Crystal, Space group, Functional, Remark, Result
cubic La₆FeBi₂, "Fm3̄m, #225", r²SCAN+rVV10, -, number of electrons in occupied 6s states per Bi atom 1.6; occupied Bi 6s band center relative to the Fermi level -11.07 eV; number of electrons in occupied 6p states per Bi atom 3.6; occupied Bi 6p band center relative to the Fermi level -2.74 eV
tetragonal MoPd₁₄Cu, "P4/mmm, #123", r²SCAN, -, real permittivity ε′ at 633 nm -19; imaginary part of the dielectric constant at a wavelength of 633 nm 23
orthorhombic NiPt₂Zn, "Cmmm, #65", r²SCAN, -, reflectivity (450 nm) 60 %; reflectivity (550 nm) 60 %; reflectivity (633 nm) 61 %; reflectivity (650 nm) 62 %
trigonal TlGeVBr₆, "P312, #149", r²SCAN+U+rVV10, -, m_e* in the ab plane 2.8 m0; m_e*[001] 4.2 m0
trigonal In₃Sb₂, "P3̄m1, #164", r²SCAN+rVV10, -, volume 30.3 Å³/atom
monoclinic Ti₅VC₆, "C2/m, #12", r²SCAN, "metallic, and in good metals electrons carry most of the heat", electronic thermal conductivity κ_e at room temperature estimated using the Wiedemann-Franz law 34 W/m-K; B/G 1.35; longitudinal speed of sound 10.4 km s⁻¹; speed of sound (transverse waves) 6.33 km s⁻¹; average elastic wave velocity v_m 6.99 km s⁻¹; Debye characteristic temperature 969 K; minimum lattice contribution to the thermal conductivity 2.8 W/m-K
tetragonal Ag(XeF₂)₂(PF₆), "I4/mcm, #140", r²SCAN+rVV10, -, number of electrons in occupied 4d states per Ag atom 9.8; band center ε_4d − E_VBM of occupied Ag states -0.92 eV; number of electrons in occupied 3p states per P atom 0.8; band center ε_3p − E_VBM of occupied P states -7.49 eV; number of electrons in occupied 5p states per Xe atom 4.7; band center ε_5p − E_VBM of occupied Xe states -3.47 eV
orthorhombic indium molybdate, -, r²SCAN + spin-orbit coupling, -, spin splitting of the valence band 0.00 meV; spin-splitting parameter α of the valence band 0.00 eV Å; spin splitting of the conduction band 0.00 meV; conduction-band spin-splitting constant α 0.00 eV Å
triclinic GdMo₁₆O₄₄, "P1, #1", r²SCAN+U, -, C44 20.6 GPa; C55 23.3 GPa; C66 32.8 GPa; C14 3.6 GPa; C15 2.0 GPa; C16 2.4 GPa
cubic BaFeGa₃, "Pm3̄m, #221", r²SCAN, -, maximum sphere-projected spin moment 1.88 Bohr magnetons
monoclinic BiXeF₇, "P2₁/c, #14", r²SCAN+rVV10, -, magnitude of the Xe quadrupole coupling constant 718 MHz; highest nuclear quadrupole resonance frequency of xenon 359 MHz
orthorhombic Rh₆Cu₅Sb, "Cmmm, #65", r²SCAN, -, ρλ figure of merit along the worst transport axis 12.0 ×10⁻¹⁶ Ω m²; degree of transport spin polarisation 37 %